DFT results

crystal  symmetry  method  result
tetradymite (Bi2Te2S)  R-3m  r²SCAN+rVV10  mean Bi on-site force constant 84 N/m; mean Te on-site force constant 82 N/m; mean S on-site force constant 52 N/m
rock salt BaS  Fm-3m  r²SCAN+rVV10  mean Ba on-site force constant 73 N/m; mean S on-site force constant 62 N/m
ordered Rb1.5K0.5NaBi  P3m1  r²SCAN+rVV10  mean Rb on-site force constant 23 N/m; mean K on-site force constant 20 N/m; mean Na on-site force constant 22 N/m; mean Bi on-site force constant 40 N/m
BaSn2O4H2  P2_1/m  r²SCAN+rVV10  mean Ba on-site force constant 95 N/m; mean Sn on-site force constant 242 N/m; mean O on-site force constant 257 N/m; mean H on-site force constant 255 N/m
Ru3TiO8  Immm  r²SCAN  mean Ti on-site force constant 183 N/m; mean Ru on-site force constant 460 N/m; mean O on-site force constant 227 N/m
PdEuKO3  C2/m  r²SCAN  mean K on-site force constant 46 N/m; mean Eu on-site force constant 174 N/m; mean Pd on-site force constant 340 N/m; mean O on-site force constant 147 N/m
CuRu2P4O14  P-1  r²SCAN  mean Cu on-site force constant 111 N/m; mean Ru on-site force constant 523 N/m; mean P on-site force constant 922 N/m; mean O on-site force constant 361 N/m
CaF2  Fm-3m  r²SCAN  mean Ca on-site force constant 141 N/m; mean F on-site force constant 91 N/m
LaOI  P4/nmm  r²SCAN+rVV10  mean La on-site force constant 182 N/m; mean O on-site force constant 134 N/m; mean I on-site force constant 48 N/m
MgWF6  R-3  r²SCAN+U  mean Mg on-site force constant 183 N/m; mean W on-site force constant 634 N/m; mean F on-site force constant 129 N/m
FeBa3SbO7  I4mm  r²SCAN+U  mean Ba on-site force constant 117 N/m; mean Fe on-site force constant 216 N/m; mean Sb on-site force constant 548 N/m; mean O on-site force constant 155 N/m
PdAg3F7  Cm  r²SCAN  mean Ag on-site force constant 70 N/m; mean Pd on-site force constant 686 N/m; mean F on-site force constant 107 N/m
Bi2SmO4Br  P4/mmm  r²SCAN  mean Sm on-site force constant 197 N/m; mean Bi on-site force constant 205 N/m; mean O on-site force constant 149 N/m; mean Br on-site force constant 33 N/m
CrMgF4  C2/c  r²SCAN+U  mean Mg on-site force constant 189 N/m; mean Cr on-site force constant 239 N/m; mean F on-site force constant 125 N/m
TaCa3N3  Cmcm  r²SCAN  mean Ca on-site force constant 111 N/m; mean Ta on-site force constant 497 N/m; mean N on-site force constant 188 N/m
MoZn3N4  Pmn2_1  r²SCAN  mean Zn on-site force constant 140 N/m; mean Mo on-site force constant 677 N/m; mean N on-site force constant 263 N/m
C12H12N2O6  P-1  r²SCAN+rVV10  mean C on-site force constant 832 N/m; mean H on-site force constant 225 N/m; mean O on-site force constant 462 N/m; mean N on-site force constant 833 N/m
MgInCrO4  P4122  r²SCAN+U  mean Mg on-site force constant 181 N/m; mean In on-site force constant 294 N/m; mean Cr on-site force constant 376 N/m; mean O on-site force constant 225 N/m
BiScO4  P2/c  r²SCAN  mean Bi on-site force constant 437 N/m; mean Sc on-site force constant 219 N/m; mean O on-site force constant 186 N/m
ZnCd2O3  Imm2  r²SCAN  mean Cd on-site force constant 148 N/m; mean Zn on-site force constant 158 N/m; mean O on-site force constant 167 N/m
Pd2SrP2  I4/mmm  r²SCAN  mean Sr on-site force constant 98 N/m; mean Pd on-site force constant 54 N/m; mean P on-site force constant 125 N/m
NbFeSr2O6  P2_1/c  r²SCAN+U  mean Sr on-site force constant 100 N/m; mean Fe on-site force constant 235 N/m; mean Nb on-site force constant 463 N/m; mean O on-site force constant 179 N/m
In2Mg2Te5  P-3m1  r²SCAN+rVV10  mean Mg on-site force constant 53 N/m; mean In on-site force constant 117 N/m; mean Te on-site force constant 86 N/m
CaCN2  R-3m  r²SCAN  mean Ca on-site force constant 124 N/m; mean C on-site force constant 873 N/m; mean N on-site force constant 493 N/m
FeCuSr2O3S  P4/nmm  r²SCAN  mean Sr on-site force constant 112 N/m; mean Cu on-site force constant 39 N/m; mean Fe on-site force constant 271 N/m; mean O on-site force constant 150 N/m; mean S on-site force constant 102 N/m
Ba3CrHf2O9  C2/m  r²SCAN+U  mean Ba on-site force constant 118 N/m; mean Cr on-site force constant 325 N/m; mean Hf on-site force constant 353 N/m; mean O on-site force constant 168 N/m
SnAgF6  P-1  r²SCAN  mean Ag on-site force constant 204 N/m; mean Sn on-site force constant 535 N/m; mean F on-site force constant 127 N/m
C14 Laves phase Fe2Ta  -  r²SCAN  mean Ta on-site force constant 146 N/m; mean Fe on-site force constant 198 N/m
V2YLaO8  I-4m2  r²SCAN  mean La on-site force constant 227 N/m; mean Y on-site force constant 167 N/m; mean V on-site force constant 807 N/m; mean O on-site force constant 233 N/m
ZnGe(PO4)2  C2/m  r²SCAN  mean Zn on-site force constant 157 N/m; mean Ge on-site force constant 435 N/m; mean P on-site force constant 1016 N/m; mean O on-site force constant 371 N/m
ordered CaTe0.8Se0.2  Immm  r²SCAN+rVV10  mean Ca on-site force constant 67 N/m; mean Te on-site force constant 79 N/m; mean Se on-site force constant 64 N/m
InCu3O6  Cmmm  r²SCAN  mean Cu on-site force constant 319 N/m; mean In on-site force constant 227 N/m; mean O on-site force constant 213 N/m